## hexagonal intermetallic NbAu₂ in P6/mmm
r²SCAN results
density: 15.66 g/cm³
cohesive energy: 4.59 eV/atom
states at Fermi level: 0.277 per eV per atom

## orthorhombic intermetallic Cs₂CdPb₄ in Imm2
r2SCAN+rVV10 results
density: 5.98 g/cm³
energy above competing phases: 83 meV/atom
cohesive energy: 2.38 eV/atom

## CaTh2Co2 in R-3m
r²SCAN results
density: 7.51 g/cm³
cohesive energy: 4.69 eV/atom

## Bi2NbSbO8 in C2
r2SCAN+rVV10 results
density: 8.01 g/cm³
energy above competing phases: 52 meV/atom
cohesive energy: 5.04 eV/atom